Calculated properties

Sn2SiGe (P2/c), m/n superlattice, m = 2, n = 2 | PET-OMAD-S (machine-learned potential) | Debye temperature from elastic constants: 213.3 K
Mg3Zn3SSe5 (Cm), m/n superlattice, m = 1, n = 1 | PET-MAD-S 1.6 (machine-learned potential) | Debye temperature from elastic constants: 271.6 K
Sn2Si2CGe3 (Pmm2) | MACE-MPA-0 (machine-learned potential) | Debye temperature from elastic constants: 221.7 K
CuNi2Ge2 (Pmma) | SevenNet-l3i5 (machine-learned potential) | Debye temperature from elastic constants: 328.7 K
Zn2SeTe (P3m1) | DFT (PBEsol) | Debye temperature from elastic constants: 242.7 K
La-Lu compound La3Lu (Imm2) | MACE-MPA-0 (machine-learned potential) | Debye temperature from elastic constants: 135.6 K
Mn-Co-Pd-Ni compound MnCoPdNi (Pmmm) | SevenNet-l3i5 (machine-learned potential) | Debye temperature from elastic constants: 379.8 K
CuAu-ordered Ga2PAs | DFT (PBEsol) | Debye temperature from elastic constants: 377.4 K
CsRbSnCl6 (cesium rubidium tin chloride) (F-43m), m/n superlattice, m = 1, n = 1 | PET-OMat-S (machine-learned potential) | Debye temperature from elastic constants: 127.3 K
InMgSiN3 (Cc) | PET-OMat-S+D3(BJ) (machine-learned potential) | Debye temperature from elastic constants: 610.4 K
Pb2Si2CGe3 (Pmm2) | MACE-MPA-0 (machine-learned potential) | Debye temperature from elastic constants: 137.8 K
InGaPAs (P-4m2), m/n superlattice, m = 2, n = 2 | DFT (PBEsol) | Debye temperature from elastic constants: 309.4 K